DFT results

Compound & Symmetry & System & Method & Remark & Result \\
\hline
tetragonal BaSrCaTcO$_6$ & I$\bar{4}$ & - & r²SCAN & - & volume 14.1 A^3/atom \\
rhombohedral Sn$_4$BiTe$_5$ & R$\bar{3}$m & $\mathrm{V_{Sn}}$ (q = 0) center (site 1 of 2), pure-element reservoirs, 30-atom supercell & GGA-PBEsol & doubtful: it relaxed to a cell whose proportions differ from the given one's by over 8% & defect formation enthalpy ΔH$_f$ -0.29 eV \\
orthorhombic HfWO$_4$ & Cmmm & - & GGA-PBEsol & - & volume 11.9 A^3/atom \\
rhombohedral calcium nitride bromide & R$\bar{3}$m & $\mathrm{V_{Ca}}$ (q = 0) center, 28 atoms per supercell & r²SCAN & - & average outward relaxation of the first-neighbor shell around the defect 0.223 Å; max. displacement of host atoms 0.226 Å \\
orthorhombic Y$_2$NiP & Amm2 & - & r²SCAN & - & volume 20.3 A^3/atom \\
La2PtGa & P21/m & (010) surface, 6.5 Å film & SG4 & doubtful: it includes the strain energy of another functional's geometry & γ$_{surf}$ 1.07 J/m^2 \\
WMo10 & C2/m & (100) surface, 9.5 Å film & r²SCAN & - & electron work function 4.30 eV \\
tetragonal Rb$_3$Mn$_2$Br$_7$ & I4/mmm & - & HSE & not the ground state & calculated largest spacing between adjacent energy levels near the Fermi level 3.094 eV; calculated HOMO-LUMO gap 3.094 eV; largest local magnetic moment (spin contribution) 4.661 Bohr magnetons \\
rhombohedral KInSbH & R3m & - & GGA-PBEsol & - & ΔH$_f$ -0.26 eV per atom \\
rhombohedral niobium gallium carbide(11$\bar{2}$0) surface & R$\bar{3}$m & 7.8 Å thick layer & HSE & - & electron work function 3.49 eV \\
tetragonal ScFeGe & P4/nmm & $\mathrm{Pt_{Fe}}$ center, 1 out of 8 & PBEsol+DMFT & - & largest paramagnetic-state d-shell local moment at long times 1.155 Bohr magnetons; instantaneous d-shell moment (maximum over sites) 2.032 Bohr magnetons \\
TiAl2 & Cmmm & Fe substituting for Al (site 3 of 3), 1 in 24 & PET-OMat-S (machine-learned potential) & - & substitutional energy 0.65 eV \\